According to r²SCAN+rVV10, zinc- and oxygen-doped cubic rocksalt Al0.75Sc0.25N (8.33% of cation sites and 8.33% of anion sites, respectively) (stress-free, one quasi-random Al32Sc12Zn4N44O4 cell) has a CN_eff(Al) of 5.8, an average bond length l_av of Al of 2.052 angstrom, a CN_eff(Sc) of 5.9, an average bond length l_av of Sc of 2.157 angstrom, a CN_eff(Zn) of 5.7 and an average bond length l_av of Zn of 2.148 angstrom.
At the rev-vdW-DF2 on r²SCAN+rVV10 geometries level, one Ne atom in SiBCN glass (H atomic fraction 8%, model stoichiometry Si28B24N54C8H10) (at one cell's lowest site, centred 2.4 Å from the nearest atom of the undisturbed glass, closest contact Ne to H 2.42 Å) (remark: not checked against measurements; the glass is a bond-switching model) shows a solution energy (relative to the free gas, negative if bound) of -0.10 eV.
At the optB88-vdW//r²SCAN+rVV10 level, the reaction Hf(NMe2)4 → Hf(NMe2)3* + NMe2* (Hf(NMe2)4 = tetrakis(dimethylamido)hafnium) at a full inhibitor layer of HCOOH (bound by HCOOH → CHO2* + ½ H2; 7.6 per nm²), less one molecule per cell, on clean Ru(0001) surface (1.57 nm² cell) (remark: not checked against measurements; the inhibitors move aside, over an unknown barrier) shows an apparent barrier (transition state vs. separated reactants) of 0.34 eV, a surface reaction barrier starting from the adsorbed state of 1.43 eV, an inhibitor-induced shift in transition-state energy (inhibited minus uninhibited surface, each at its best site) of 2.90 eV and an E(adsorbed products) − E(separated reactants) of -0.80 eV.
At the optB88-vdW//rev-vdW-DF2 level, the (201) surface of TiSi [Pnma] (outer planes as cut: Si/TiSi/Ti/Ti at depths of 0.0/0.6/1.2/1.3 Å, axes: 6.5 × 3.6 × 5.0 Å) (remark: not checked against measurements) shows an E_vac − E_F of 4.5 eV.
According to transition-state theory on ωB97M-V//r²SCAN+rVV10, the reaction N-H* + HfCl4 → N-HfCl3* + HCl at a full inhibitor layer of acetylacetone (enol) (bound by Hacac + NH2* → C5H7O2* + NH3; 3.4 per nm²) on a-Si3N4 with an areal density of 4.3 per nm² for NH2 and 4.3 per nm² for NH (1.16 nm² cell, gas at 10 Pa) (remark: not checked against measurements; an unconfirmed saddle; its edge-sharing tetrahedra may be unusually reactive; one patch of a glass that a learned potential made; the slab has a lower form; with estimated vibrations) has an Arrhenius activation energy of the reaction from the adsorbed state at 250 °C of 2.82 eV, a log10 k_fwd (k_fwd in s⁻¹, adsorbed reactant) at 250 °C of -14.1 and a log10 of the reactive uptake coefficient at 250 °C of -19.1.
According to PBEsol (partly with r²SCAN force constants) + T-matrix and Boltzmann transport, fluorine on the oxygen site in wurtzite beryllium monoxide (charge +1, no free-carrier scattering, 1e20 defects/cm³) (remark: the same calculation in r2SCAN missed its lab check on dopants that give free carriers; the defect's scattering is probably a little low) has a 300 K lattice thermal conductivity k_⊥c of 247 W m-1 K-1 and a lattice thermal conductivity along the c axis at 300 K of 254 W m-1 K-1.
At the HSE06 on r²SCAN+rVV10 geometries level, Ge-doped tetragonal ZrO2 (P42/nmc) with 6.25% of the cation sites substituted (clamped to the polar phase's (001) plane at +2% biaxial strain, in its own lowest orientation, one quasi-random Zr30Ge2O64 cell) (remark: not checked against measurements; the tetragonal cell is distorted, and is tetragonal only on average) shows a computed band gap (counting any defect levels) of 5.7 eV.
At the CCSD(T)//ωB97X-D3(BJ) level, dissociative electron attachment to gas-phase ScCl2(SH) forming SH⁻ and ScCl2 (remark: not checked against measurements) shows a thermochemical threshold at 0 K of 1.99 eV.
According to r²SCAN+rVV10, In(C5H7O2)3 at the bare Cu(111) surface (coverage 0.67 per nm², reacted: split into InC10H14O4 (on Cu) and C5H7O2 (on Cu), 2 In-O bonds opened) (remark: this method missed its lab check; other products may be lower) has an adsorption energy with surface reaction, referenced to the gas-phase molecule (exothermic negative) of -2.53 eV.
At the HSE06 on r²SCAN+rVV10 geometries level, polar orthorhombic (Pca2_1) Hf0.5Zr0.5O2, La on 3.12% of cation sites, Ga on 3.12% of cation sites, compensating O vacancies on 1.56% of O sites (stress-free, one quasi-random Hf15Zr15LaGaO63 cell, uniform polarization reversal with the polar and spacer layers swapping roles) (remark: the band's highest image may be no saddle; another path to the same state is lower) shows a computed band gap (at the transition state) of 5.0 eV.
According to PBEsol on rescaled r²SCAN geometries, N migration by the interstitial mechanism in NiSi [Pnma] (remark: not checked against measurements; one hop wasn't confirmed by a DFT saddle, so a barrier may be higher; reaching this path from the most stable site may cost more) has a diffusion barrier along [100] without ZPE correction of 0.83 eV and an E_m along [100] (incl. r2SCAN ZPE) of 0.80 eV.
At the HSE06-D3(BJ)//r²SCAN+rVV10 level, the reaction O-Zr(NMe2)3* → O-ZrH(NMe2)2* + MeN=CH2 (β-hydride elimination; following O-H* + Zr(NMe2)4 → O-Zr(NMe2)3* + HNMe2; the grafted Zr is bonded to one O and one OH of the surface) on hydroxylated α-cristobalite SiO2(101) with 4.9 single silanols per nm² (1.63 nm² cell) (remark: not checked against measurements) shows an activation energy of 1.79 eV, a backward barrier from the adsorbed products of 0.34 eV and an overall activation energy, largest rise from any state to a later one, with desorption included of 2.41 eV.
According to r²SCAN-D4/SMD//B3LYP-D4, the Zn-O bond-breaking reaction between H3PO4 and Zn(OH)(H2O)2-OIn(OH)2(H2O) in water (model cluster for oxides of In, Ga, Zn or Sn, including IGZO and ITO) (3 further explicit waters, etchant at 1 mol/L, a path on which the metal first binds the new group) (remark: this method missed its lab check; the change with temperature is unreliable; the metal has fewer neighbors than in many solids, so may react far more easily than its film; the metal may hold too few waters; ωB97M-V's barriers on metals are below measured ones; forms with a further bridge, which can be much lower, were left out) has a log10 of the pseudo-first-order Eyring rate constant per bond in s⁻¹ at 80 °C and 1 mol/L etchant of 8.1 and a log10 of the pseudo-first-order Eyring rate constant per bond in s⁻¹ at 160 °C and 1 mol/L etchant of 8.9.
At the r2SCAN level, an O atom (bonded to 2 In and 1 Ga; 2.70 Å from the defect) at interstitial H (charge -1; as H on metal; nearest metals Ga at 1.6 Å, Ga at 2.1 Å, Ga at 3.1 Å, In at 3.2 Å and In at 3.2 Å) in amorphous oxide with a metal composition of In:Ga:Zn = 3:1:1 (remark: not checked against measurements; a learned potential made the glass; usually not the lowest form at this charge; without the cell's charged background, about 0.2 eV higher per unit of positive charge; with the core hole its sign may differ) shows an O 1s XPS binding energy shift (initial-state approximation) referenced to the mean of all O sites in the defect-free film of -0.36 eV and an initial-state O 1s core-level shift (CLS) from the same atom's binding energy in the pristine structure of -0.32 eV.
At the ωB97M-V//ωB97X-D3(BJ) level, the gas-phase dissociation GeCl2(NHMe2) → GeCl2 + HNMe2 (remark: not checked against measurements) shows a bond strength (BDE, 0 K) of 1.14 eV.
According to a collision-limit estimate on ωB97M(2)//PBE0-D3(BJ), the gas-phase reaction [BiF3]2 → 2 BiF3 (remark: not checked against measurements) has a common logarithm of an upper bound on the high-pressure-limit rate constant in s⁻¹ at 200 °C of 9.0, a common logarithm of an upper bound on the high-pressure-limit rate constant in s⁻¹ at 300 °C of 10.6 and a common logarithm of an upper bound on the high-pressure-limit rate constant in s⁻¹ at 400 °C of 11.6.
At the ωB97M-V//ωB97X-D3(BJ) level, the loss of F⁻ from GaF(NH2) on gas-phase electron attachment to leave neutral Ga(NH2) (remark: not checked against measurements) shows a thermochemical threshold at 0 K of 0.09 eV.
At the DD-PBE0 on r²SCAN geometries level, potassium interstitial in hydrogenated SiCN glass, 39 at.% hydrogen (charge +1, Fermi level at mid-gap, mean over cells' lowest sites) (remark: not checked against measurements; the glass is a bond-switching model; the glass settled further in some cells) shows a dissolution energy with respect to a free K atom of -1.61 eV.
At the rev-vdW-DF2 level, the surface step Ti(CH3)2Cl2* + H* → Ti(CH3)Cl2* + CH4* on γ-TiAl(110) terminated by Al (remark: this method puts whole depositions too far uphill) shows a reaction energy with each species adsorbed separately of 0.26 eV.
According to r2SCAN, a Ga atom (bonded to 5 O; 3.54 Å from the defect) at an O vacancy holding one H (charge -1; as H on metal; the missing O was bonded to 2 Ga and 1 Zn; nearest metals Ga at 1.3 Å, Ga at 2.0 Å, Zn at 2.1 Å, Ga at 3.1 Å and Ga at 3.3 Å) in amorphous Ga-Zn mixed oxide with a molar Ga-to-Zn ratio of 2:1 (remark: such values missed their lab check; a learned potential made the glass; metals trap two of the electrons, and in HSE06 such forms are almost never as stable as charge +1) has a ⁷¹Ga C_Q of -6.2 MHz and a η_Q of 0.35.
At the optB88-vdW//r²SCAN+rVV10 level, the reaction HfCp2Me2 → Hf(C5H5)2Me* + Me* (HfCp2Me2 = bis(cyclopentadienyl)dimethylhafnium) at a full inhibitor layer of butylphosphonic acid (bound by BuPO3H2 → PC4H10O3* + ½ H2; 5.4 per nm²), less one molecule per cell, on clean W(110) surface (1.48 nm² cell) (remark: not checked against measurements; from a constrained structure, not a true saddle; its electronic state is in doubt; the inhibitors move aside, over an unknown barrier; the reference layer relaxed to a lower form) shows a surface reaction barrier starting from the adsorbed state of 6.19 eV.
According to r2SCAN, Al-doped Si3Ge (P-4m2, 2.08% of Si sites substituted, 7.5×10²⁰ cm⁻³) (ordered alloy, periodic array of neutral dopants, site beside 2 Si and 2 Ge, at the undoped r2SCAN lattice, site symmetry mm2, no spin-orbit coupling) (remark: not checked against measurements; another form is close in energy, and other methods may prefer it) has a Fermi level position below the valence band maximum of the undoped host at the same hole concentration with a jellium background of 0.284 eV.
According to r2SCAN, aluminium arsenide (AlAs) [F-43m] (in tension along [110], other stresses relaxed) has a lateral strain in the [001] direction at 15% elongation of -8.1 %, a lateral strain in the [001] direction at 17.5% elongation of -9.6 %, a lateral strain in the [001] direction at 20% elongation of -11.2 %, a lateral strain in the [001] direction at 22.5% elongation of -12.9 %, a lateral strain in the [001] direction at 25% elongation of -14.6 % and a lateral strain in the [001] direction at 27.5% elongation of -16.9 %.
According to HSE06 ΔSCF on r²SCAN geometries, the O atom (of those within 4 Å) whose 1s level changes most at interstitial H (charge -1) in amorphous In-Zn oxide (In:Zn = 1:2) (remark: not checked against measurements; a learned potential made the glass; some sites may ionize in a larger cell; some sites aren't minima in HSE06; some sites include a lasting rearrangement of the glass; most sites probably have a lower form) has a dispersion (1 s.d.) of oxygen 1s core-level shifts among 8 sites of 0.30 eV.
According to scalar-relativistic r²SCAN, a neutral Si atom interacting with a neutral Tc atom in vacuum (lowest electronic state found, spin-unrestricted) (remark: spin-contaminated, so the true ground state's may differ) has a net unpaired electron count at an internuclear distance of 2 Å of 3.
At the HISS level, fluorine interstitial in melt-quenched amorphous InGaZnO4 (270 K/ps) (at a site where it rests at charge -1 as a fluoride ion, with F bonded to In at 2.09 Å, Zn at 2.14 Å, In at 2.35 Å, Fermi level at the conduction band minimum, against ½F2) (remark: a learned potential made the glass; not checked against measurements; one site in one model) shows a formation energy at charge -1 of -3.49 eV.
At the PBEsol on rescaled r²SCAN geometries level, the carbon interstitial in iridium (Ir) [Fm-3m] (most stable site, C next to 6 Ir, C taken from diamond) (remark: the same calculation in r2SCAN missed its lab check on heats of solution) shows a dissolution energy neglecting zero-point vibrations of 2.73 eV.
At the LDA level, Sc-substituted wurtzite AlN (8.33% cation-site substitution) (stress-free, one quasi-random Al44Sc4N48 cell) (remark: the same calculation in r2SCAN+rVV10 missed its lab check) shows a kt² of 11.1 %.
According to r2SCAN, D022 HfAl3 [I4/mmm] (D022 structure) (remark: not checked against measurements) has an electron-phonon coupling constant λ of 0.213, a transport electron-phonon coupling constant λ_tr along a of 0.226, a transport electron-phonon coupling strength λ_tr for current along c of 0.209 and a logarithmic average phonon frequency ω_log of 23.8 meV.
According to PBE0-D3(BJ), the gas-phase reaction Ga(guan)3 → Ga(guan)2 + guan (guan: N,N'-diisopropyl-2-dimethylamidoguanidinato) (remark: not checked against measurements) has a ΔH_diss(298 K) of the bond of 313.1 kJ/mol and a ΔS_rxn at 298 K and 1 bar of 259 J/(mol K).
At the r2SCAN level, a Zn atom (bonded to 4 O and 1 H; to 4 O without the defect; 1.70 Å from the defect) at interstitial H (charge -1; as H on metal; nearest metals Zn at 1.6 Å, Zn at 1.7 Å, Zn at 2.9 Å, Ga at 3.0 Å and Zn at 3.2 Å) in amorphous Ga-Zn mixed oxide with a molar Ga-to-Zn ratio of 1:2 (remark: such values missed their lab check; a learned potential made the glass; usually not the lowest form at this charge) shows a C_Q (e²qQ/h) of ⁶⁷Zn of 15.5 MHz and a η_Q of 0.46.
According to ωB97M-V/SMD//B3LYP-D4, the second transition state in the aqueous cleavage of the Si-Ge bond of SiH3-GeH3 (a cluster model of SiGe) by HF (3 further explicit waters, etchant at 1 mol/L, associative path; at this point: Si-Ge breaks and 2 H transfers) has a bond order (Wiberg) of the Si–Ge linkage to the departing fragment of 0.16, a net atomic charge of the silicon centre from intrinsic atomic orbitals of 1.03 e and a leaving Ge atom charge (IAO) of -0.33 e.